crystal  symmetry  case  method  remark  result
diamond cubic Si  -  substitutional Au adjacent to an interstitial H atom, charge 0, spin 1, about Cs symmetry, nucleus: Si with 4 Si at 2.35 to 2.36 Å, 3.77 Å from the atom with the most spin, mean of 2 alike  hybrid DFT (HSE06)  the ground state is unsure  net spin on the atom (in its Voronoi cell) 0.039 electrons; net s spin on the atom (in its PAW sphere) 0.002 electrons; net p spin on the atom (in its PAW sphere) 0.013 electrons; net d spin on the atom (in its PAW sphere) 0.002 electrons
4H-SiC  P6₃mc  W-for-Si substitution, 4H polytype, charge -1, spin 3/2, on the hexagonal site of Si, about C3v symmetry, nucleus: Si with 4 C at 1.85 to 1.90 Å, 3.11 Å from the atom with the most spin, mean of 6 alike  PBEsol on HSE06 geometries  a mean over unlike nuclei or directions  net spin on the atom (in its Voronoi cell) 0.041 electrons